Calculated properties

* LiLa2CuO2Se2 (P-4m2): r2SCAN+D3(BJ)-ATM lowest zone-center optical phonon frequency (negative if imaginary) 69.00 cm-1, ⟨ε∞⟩ 6.204, directionally averaged long-wavelength refractive index 2.491, birefringence (ne − no) -0.123